DFT (r2SCAN) predicts that K<sub>5</sub>Au<sub>4</sub>Cl [R-3m] has a formation energy of -0.7 eV per atom.
DFT (r2SCAN) predicts that Ba<sub>5</sub>Al<sub>5</sub>Sn [P-6m2] has a volume of 33 Å³ per atom.
r²SCAN+rVV10 gives BiPoF [R3m] a density of 8.04 g/cm³, an energy above competing phases of 180 meV/atom and a cohesive energy of 3.06 eV/atom.
AFQMC on cohesion (against r²SCAN) gives low-cristobalite AlPO4 [C2221] a correction by AFQMC to the cohesive energy of -0.03 eV per atom.
DFT (r2SCAN) predicts that RuB<sub>2</sub>P<sub>6</sub> [P1] has a net magnetic moment of 0.0 μB per atom.
DFT-PBE predicts that AgCuF<sub>8</sub> [C2/m] has a largest atomic moment of 0.86 μB and a magnetisation of 0.00 T.
DFT-PBE gives O1-lithium titanium disulfide a bulk modulus of 67 GPa.
DFT (r2SCAN) predicts that Ti<sub>2</sub>NiP<sub>2</sub> [Cmc2<sub>1</sub>] has a volume of 14 Å³ per atom.
r²SCAN+rVV10 gives TlCdO2Cl [R-3m] a computed excess of a free layer's least direct gap over its band gap of 0.00 eV, a depth of a free layer's highest filled level below the vacuum's of 8.33 eV, a step in the vacuum level across a free layer of 0.00 eV, a computed excess of a free layer's band gap over the crystal's of 0.13 eV and a net moment of a free layer of 0 μB per nm².
DFT (r2SCAN) predicts that Fe7Co7Si2 [P-43m] has a density of 7.99 g/cm³, an energy above competing phases of 152 meV/atom, a cohesive energy of 4.84 eV/atom and a states at Fermi level of 0.41 per eV per atom.
PBEsol+DMFT at 600 K, paramagnetic predicts that VReF<sub>6</sub> [P4/mmm] (double counting: following, kelvin: 600) has a paramagnet's gap by DMFT of 0.0 eV, a paramagnet's largest lasting local moment along one axis by DMFT of 2.9 μB and a largest instantaneous local moment along one axis by DMFT of 3.00 μB.
HSEsol predicts that BaZnO2 [I-42d] has a formation energy of -2.1 eV per atom.